Relaxed structures from a DFT study of cleavage through a sheet of Cd on Rh sites in the (111) plane of Rh (Fm-3m); 4.0 Cd per nm² or 1 per 4 primitive cells of the plane, neutral cell, cut between atomic planes 2.19 Å apart

They can include metastable forms, forms that only their symmetry keeps from distorting, and reference structures, such as a clean host or a free molecule. Many lattices were held, and may come from another functional. Learned potentials proposed many of the starting structures, and made any amorphous part.

A slab (1 Cd and 27 Rh atoms), relaxed in r2SCAN with the first 4 atoms held:
28
Lattice="5.3743 0 0 2.6871 4.6543 0 0 0 25.7" pbc="T T F"
Rh 1.343 0.776 12.832
Rh 4.031 0.776 12.832
Rh 2.687 3.103 12.832
Rh 5.374 3.103 12.832
Rh 1.343 0.776 6.294
Rh 4.031 0.775 6.298
Rh 2.687 3.103 6.298
Rh 5.374 3.103 6.298
Rh 2.687 1.551 8.441
Rh 5.374 1.551 8.441
Rh 4.031 3.878 8.441
Rh 6.718 3.878 8.443
Rh 0.001 0.001 10.62
Rh 2.686 0.001 10.62
Rh 1.343 2.326 10.62
Rh 4.031 2.327 10.626
Rh 2.687 1.551 15.037
Rh 5.374 1.551 15.037
Rh 4.031 3.879 15.037
Rh 6.718 3.878 15.009
Rh 0.009 0.005 17.218
Rh 2.678 0.005 17.218
Rh 1.343 2.316 17.218
Rh 4.031 2.327 17.222
Rh 4.031 0.779 19.348
Rh 2.69 3.101 19.348
Rh 5.371 3.101 19.348
Cd 1.343 0.776 19.951

A periodic cell of the crystal with a sheet of the guest (CdRh27), relaxed in r2SCAN:
{"group": "R-3m", "cell": {"a": 5.374, "c": 46.443}, "sites": [["Cd", "3a", 0, 0, 0], ["Rh", "6c", 0, 0, 0.1429], ["Rh", "6c", 0, 0, 0.286], ["Rh", "6c", 0, 0, 0.4296], ["Rh", "9e", 0, 0.5, 0], ["Rh", "18h", 0.0002, 0.5001, 0.857], ["Rh", "18h", 0.0004, 0.5002, 0.4288], ["Rh", "18h", 0.0052, 0.5026, 0.2845]]}
